First-principles data

Crystal & Symmetry & Case & Functional & Remark & ΔE$_{f}$ [eV per atom] & expt. \\
\hline
WSSe & Cm, #8 & - & rev-vdW-DF2 & - & -0.76 & - \\
ScAlN$_{2}$ & Pmm2, #25 & - & DFT (LDA) & doubtful: it includes the strain energy of another functional's geometry & -1.84 & - \\
LuB$_{2}$C$_{2}$ & P4/mbm, #127 & - & PET-MAD-S 1.6 (machine-learned potential) & - & -0.54 & - \\
InGaSbAs & R3m & - & DFT-PBEsol & - & -0.17 & - \\
Cd$_{4}$Te$_{2}$SeS & P$\bar{4}$2m, #111 & - & SevenNet-l3i5 (machine-learned potential) & - & -0.53 & - \\
K$_{4}$HgAsP & R3m, #160 & - & DFT-PBEsol & - & -0.40 & - \\
Sn$_{14}$GeC & F$\bar{4}$3m, #216 & - & PBE+D3(BJ) & - & 0.23 & - \\
MnFe2Co & P3m1 & - & DFT-PBEsol & - & -0.01 & - \\
LaTi$_{3}$Si$_{4}$ & Pm, #6 & - & DFT-PBEsol & doubtful: it includes the strain energy of another functional's geometry & -0.60 & - \\
chalcopyrite CuGaSe$_{2}$ & I$\bar{4}$2d, #122 & - & DFT (LDA) & - & -0.39 & formation enthalpy = -316.6 kJ/mol \\
In$_{2}$GaAlN$_{4}$ & R3m, #160 & - & DFT-PBE & doubtful: it includes the strain energy of another functional's geometry & -0.31 & - \\
Pb$_{2}$ZrTiO$_{6}$ & Pmm2, #25 & - & RPBE & doubtful: it includes the strain energy of another functional's geometry & -2.23 & - \\
Al$_{3}$Ga$_{3}$AsP$_{5}$ & Cm, #8 & - & r2SCAN+D3(BJ) & doubtful: it includes the strain energy of another functional's geometry & -0.60 & - \\
MnPtSb & P42/mmc & - & SevenNet-l3i5 (machine-learned potential) & - & -0.31 & - \\
Sr$_{4}$Pd$_{8}$As$_{4}$BiSbP$_{2}$ & I4mm, #107 & - & DFT-r2SCAN & - & -0.80 & - \\
Al$_{4}$SiO$_{8}$ & C2/m, #12 & - & DFT-PBEsol & - & -2.95 & - \\
MoSeTe & Cm, #8 & freestanding sheet, 1L & rev-vdW-DF2 & - & -0.34 & - \\
In5GaSbAs5 & Cm & - & SevenNet-l3i5+D3(BJ) (machine-learned potential) & - & -0.16 & - \\
CsPbBrCl$_{2}$ & P4/mmm, #123 & - & DFT-PBEsol & - & -1.49 & - \\
RbK3Hg2O4 & Amm2 & - & DFT-PBE & doubtful: it includes the strain energy of another functional's geometry & -1.04 & - \\
HgSnSe3 & P3m1 & - & PBE+D3(BJ) & - & -0.17 & - \\
NiPtCd$_{2}$Al$_{8}$ & P2/m, #10 & - & PET-OMat-S (machine-learned potential) & - & -0.24 & - \\
TaWO$_{4}$ & Cmmm, #65 & - & DFT-PBEsol & - & -2.29 & - \\
Sc$_{3}$B$_{2}$AlN$_{6}$ & Cm, #8 & - & MACE-MPA-0 (machine-learned potential) & - & -1.24 & - \\
FeNi$_{2}$Br$_{6}$ & C2/m, #12 & freestanding sheet, 1L & DFT-PBEsol & doubtful: it includes the strain energy of another functional's geometry & -0.54 & - \\
hexagonal LaBr$_{3}$ & - & - & DFT-PBE & doubtful: it includes the strain energy of another functional's geometry & -2.12 & formation enthalpy = -907.2 kJ/mol \\
Zr$_{3}$TiSe$_{8}$ & Pmm2, #25 & freestanding sheet, 1L & vdW-DF-C09 & doubtful: it includes the strain energy of another functional's geometry & -1.15 & - \\
K4PtPd & R-3m & - & PET-MAD-S 1.6 (machine-learned potential) & - & 0.03 & - \\
WSeTe & P6$_{3}$mc, #186 & - & DFT-r2SCAN & doubtful: it includes the strain energy of another functional's geometry & -0.33 & - \\
Ta$_{2}$Ti$_{2}$P$_{3}$N & I4/mmm, #139 & - & DFT (LDA) & - & -0.91 & - \\
Ti$_{3}$CN$_{2}$ & I4/mmm, #139 & - & DFT-PBEsol & - & -1.64 & - \\
GdScO3 & Pnma & - & MACE-MPA-0 (machine-learned potential) & - & -3.66 & - \\